Calculated properties

crystal  functional  remark  result
amorphous zinc tin aluminum oxide (Zn0.68Sn0.25Al0.07O1.285)  r²SCAN+rVV10  a learned potential made the glass  material density 5.820 g/cm³; Young's modulus 111 GPa; average number of nearest neighbors per cation 4.72; bond length averaged over all bonds 2.007 Å; energy of formation ΔEf -1.75 eV per atom
amorphous Ti-Hf-O (cation ratio Ti:Hf = 55:45)  r²SCAN  a learned potential made the glass  total dielectric constant (electronic + ionic) 25.1
amorphous In42Sn24Al22Zn12 oxide  r²SCAN with HSE06's shift  a learned potential made the glass  refractive index n at λ = 633 nm 1.997
amorphous lanthanum lead tellurium oxide (La0.47Pb0.25Te0.28O1.515)  r²SCAN+rVV10  a learned potential made the glass  material density 6.304 g/cm³; Young's modulus 46.2 GPa; average number of nearest neighbors per cation 5.26; bond length averaged over all bonds 2.354 Å; energy of formation ΔEf -2.38 eV per atom
amorphous Se-Sb-Ge (22 at.% Sb and 10 at.% Ge, balance Se)  r²SCAN  a learned potential made the glass  total dielectric constant (electronic + ionic) 15.7
amorphous hafnium lanthanum strontium oxide (Hf0.68La0.16Sr0.16O1.76)  r²SCAN  a learned potential made the glass  total dielectric constant (electronic + ionic) 17.1
amorphous Sr47Al34Hf19 oxide  r²SCAN with HSE06's shift  a learned potential made the glass  theoretical Tauc band gap 5.09 eV; refractive index n at λ = 633 nm 1.790
amorphous Sn-Zr-Si-O (cation ratio Sn:Zr:Si = 61:24:15)  r²SCAN+rVV10  a learned potential made the glass  material density 5.599 g/cm³; Young's modulus 107 GPa; average number of nearest neighbors per cation 5.72; bond length averaged over all bonds 2.042 Å; energy of formation ΔEf -2.34 eV per atom
amorphous Sb30In7Te63  r²SCAN with HSE06's shift  a learned potential made the glass  refractive index n at λ = 1550 nm 4.681
amorphous Si78Al22 oxynitride with 76% N  r²SCAN with HSE06's shift  a learned potential made the glass  theoretical Tauc band gap 4.68 eV; refractive index n at λ = 633 nm 1.942
amorphous IGTO (Sn:Ga:In = 80:10:10)  r²SCAN+rVV10  a learned potential made the glass  material density 6.473 g/cm³; Young's modulus 129 GPa; average number of nearest neighbors per cation 5.76; bond length averaged over all bonds 2.060 Å; energy of formation ΔEf -1.77 eV per atom
amorphous Fe-B-P (14 at.% B and 9 at.% P, balance Fe)  r²SCAN  a learned potential made the glass  material density 7.153 g/cm³; average atomic coordination 12.0; bond length averaged over all bonds 2.489 Å; energy of formation ΔEf -0.0377 eV per atom
amorphous Ge-Se-As-Te (29.4 at.% Se, 27 at.% As and 12.6 at.% Te, balance Ge)  a learned potential  -  mass density ρm 4.691 g/cm³; number density (ρN) 34.44 atoms/nm³; average coordination number Z 2.926
amorphous Co-Zr-Ni (12 at.% Zr and 5 at.% Ni, balance Co)  r²SCAN  a learned potential made the glass  material density 8.533 g/cm³; average atomic coordination 12.4; bond length averaged over all bonds 2.588 Å; energy of formation ΔEf 0.00504 eV per atom
amorphous Si73Ge22Zn5 oxide  r²SCAN with HSE06's shift  a learned potential made the glass  theoretical Tauc band gap 5.92 eV; refractive index n at λ = 633 nm 1.530
amorphous Ta-Nb-O (cation ratio Ta:Nb = 55:45)  r²SCAN with HSE06's shift  a learned potential made the glass  theoretical Tauc band gap 4.33 eV; refractive index n at λ = 633 nm 2.096
amorphous La-Al-O (cation ratio La:Al = 61:39)  r²SCAN with HSE06's shift  a learned potential made the glass  theoretical Tauc band gap 5.33 eV; refractive index n at λ = 633 nm 1.938
amorphous indium hafnium oxide (In0.77Hf0.23O1.615)  r²SCAN  a learned potential made the glass  total dielectric constant (electronic + ionic) 17.6
amorphous hafnium aluminum oxide (Hf0.86Al0.14O1.93)  r²SCAN  a learned potential made the glass  total dielectric constant (electronic + ionic) 17.5
amorphous Ge2TeSe  r²SCAN with HSE06's shift  a learned potential made the glass  refractive index n at λ = 1550 nm 4.186
amorphous Ge-Te-Sb (35 at.% Te and 27 at.% Sb, balance Ge)  r²SCAN+rVV10  a learned potential made the glass  material density 5.683 g/cm³; Young's modulus 33.1 GPa; average atomic coordination 3.12; bond length averaged over all bonds 2.721 Å; energy of formation ΔEf 0.0946 eV per atom
amorphous SiC0.2N1.022 (3.097 g/cc)  r²SCAN with HSE06's shift  a learned potential made the glass; this method failed a lab check: refractive index  refractive index n at λ = 633 nm 2.294
amorphous Co75P20B5  r²SCAN  a learned potential made the glass  material density 7.951 g/cm³; average atomic coordination 11.8; bond length averaged over all bonds 2.444 Å; energy of formation ΔEf -0.113 eV per atom
amorphous hafnium aluminum zirconium oxide (Hf0.51Al0.38Zr0.11O1.81)  r²SCAN+rVV10  a learned potential made the glass  material density 7.061 g/cm³; Young's modulus 160 GPa; average number of nearest neighbors per cation 5.78; bond length averaged over all bonds 2.022 Å; energy of formation ΔEf -3.54 eV per atom